Task: estimate the r²SCAN+rVV10 result for the band of the antisymmetric deformation of CH3 bonded to N (mixed with the antisymmetric deformation of CH3 bonded to Si; 4 modes per cell) at the reacting site after the step O-H* + SiMe2(NMe2)2 → O-SiMe2(NMe2)* + HNMe2 on hydroxylated α-Al2O3(0001) surface with 15.3 bridging OH groups per nm² (cell area 1.4 nm²) (remark: not checked against measurements; the product may have lower forms).
Answer: absolute IR intensity A per cell (E-field perpendicular to the surface) 13 km/mol

Q: What does rev-vdW-DF2 give for the band of the antisymmetric deformation of CH3 bonded to Si (mixed with the umbrella of CH3 bonded to N; 6 modes per cell) at the reacting site after the step SiMe3(NMe2) → SiMe3* + NMe2* on bare buckled-dimer Si(100)-p(2×2) surface (cell area 1.2 nm²) (remark: not checked against measurements; the product may have lower forms)?
A: The absolute IR intensity A per cell (E-field perpendicular to the surface) is 3.6 km/mol.

Q: What does r²SCAN+rVV10 give for the band of the twist of CH2 bonded to C and Si (mixed with the rock of CH3 bonded to C; the lower in wavenumber of 2 such; one mode per cell) at the reacting site after the step O-H* + Si(nPr)Cl3 → O-Si(nPr)Cl2* + HCl on amorphous SiO2 surface carrying 4.1 × 10¹⁴ OH/cm² (cell area 1.5 nm²) (remark: not checked against measurements; one small patch, and a learned potential made the glass; the product may have lower forms)?
A: The absolute IR intensity A per cell (E-field perpendicular to the surface) is 8.3 km/mol.

Q: What does rev-vdW-DF2 give for the band of the Si-H stretch of SiH bonded to three C (the lower in wavenumber of 2 such; one mode per cell) at the reacting site before the step SiH4(g) → SiH3* + H* (at two bonded surface atoms (bare Si and bare C)) on otherwise H-saturated 4H-SiC(11-20) surface (cell area 1.1 nm²) (remark: not checked against measurements)?
A: The absolute IR intensity A per cell (E-field perpendicular to the surface) is 26 km/mol.

Task: estimate the r²SCAN+rVV10 result for the band of the bend of CH bonded to two C and Hf (the 2nd highest in wavenumber of 5 such; 3 modes per cell) at the reacting site after the step N-H* + Hf(MeCp)2Me(OMe) → N-Hf(MeCp)2(OMe)* + CH4 on β-Si3N4(0001) with 6.0 NH2/nm² and 6.0 NH/nm² (cell area 1.5 nm²) (remark: not checked against measurements; the product may have lower forms).
Answer: absolute IR intensity A per cell (E-field perpendicular to the surface) 1.2 km/mol

Q: What does rev-vdW-DF2 give for the band of the bend of OH bonded to two Hf (the 2nd highest in wavenumber of 3 such; 4 modes per cell) at the reacting site before the step O-H* + HfCl4 → O-HfCl3* + HCl on hydroxylated m-HfO2(001) (7.6 μ-OH per nm²) (cell area 1.1 nm²) (remark: not checked against measurements)?
A: The absolute IR intensity A per cell (E-field perpendicular to the surface) is 80 km/mol.

Q: What does rev-vdW-DF2 give for the band of the N-H stretch of NH bonded to three Al (one mode per cell) at the reacting site after the step N2H4(g) → N2H3* + H* (at two bonded surface atoms (bare Al and bare N)) on clean AlN(10-10) (1.2 nm² cell) (remark: not checked against measurements; the product may have lower forms)?
A: The absolute IR intensity A per cell (E-field perpendicular to the surface) is 3.0 km/mol.

Task: estimate the rev-vdW-DF2 result for the band of the Ge-O stretch of OH bonded to Ge (one mode per cell) at the reacting site after the step O-H* + Hf(NMe2)4 → O-Hf(NMe2)3* + HNMe2 on fully passivated Ge(100)-2×1 with one OH on each dimer atom along one side of the row and one H on each along the other (cell area 1.3 nm²) (remark: not checked against measurements; the product may have lower forms).
Answer: absolute IR intensity A per cell (E-field perpendicular to the surface) 11 km/mol

Task: estimate the r²SCAN+rVV10 result for the band of the antisymmetric Ru-O stretch of O bonded to C and three Ru (mixed with the skeletal bend at Ru bonded to O and 9 Ru; 2 modes per cell) at the reacting site before the step OMe* + H* → MeOH (earlier: MeOH dissociates at a bond to H) on bare Ru(0001) (1.0 nm² cell) (remark: not checked against measurements).
Answer: absolute IR intensity A per cell (E-field perpendicular to the surface) 0.2 km/mol

Q: What does rev-vdW-DF2 give for the band of the symmetric Ge-H stretch of GeH3 bonded to Si (one mode per cell) at the reacting site after the step GeH4(g) → GeH3* + H* (at the two atoms of one dimer (bare Si and bare Si)) on clean Si0.25Ge0.75(001)-2×1 (cell area 2.5 nm²) (remark: not checked against measurements; the product may have lower forms)?
A: The absolute IR intensity A per cell (E-field perpendicular to the surface) is 16 km/mol.

Q: What does r²SCAN+rVV10 give for the band of the antisymmetric Ge-H stretch of GeH3 bonded to Si (one mode per cell) at the reacting site after the step GeH4(g) → GeH3* + H* (at the two atoms of one dimer (bare Si and bare Si)) on clean Si0.5Ge0.5(001)-2×1 (2.5 nm² cell) (remark: not checked against measurements; this method's intensities are noisy on Si and Ge, and weak ones by twofold or more; the product may have lower forms)?
A: The absolute IR intensity A per cell (E-field perpendicular to the surface) is 0.5 km/mol.

Q: What does r²SCAN+rVV10 give for the band of the bend of NH bonded to C and two Cu (mixed with the skeletal bend at CH bonded to two C; skeletal bend at C bonded to two C and N; the 4th highest in wavenumber of 4 such; one mode per cell) at the reacting site after the step aniline → NHPh* + H* (aniline dissociates at a bond to H) on bare Cu(111) (0.9 nm² cell) (remark: not checked against measurements; the product may have lower forms)?
A: The absolute IR intensity A per cell (E-field perpendicular to the surface) is 0.9 km/mol.